DFT results

formula  space group  method  result
Al₂La₂SrO₇  I4/mmm, #139  r2SCANh  volume 12.9 Å³ per atom
TaV2O6  P42/mnm  r2SCAN+rVV10  largest atomic moment 1.19 μB; magnetisation 0.37 T; size of the spin polarisation at Fermi level 100 %; lead of parallel spins over the best other order 11 meV per magnetic atom